Computed values

Within harmonic phonons in HSE06 (as a correction to r²SCAN's), Al10Si2O19 in Pm, monoclinic is found to have a HSE06-calculated single-axis √⟨u²⟩ of O at T = 298 K of 0.075 Å and a centroid of the O partial phonon DOS (HSE06) of 532 cm⁻¹.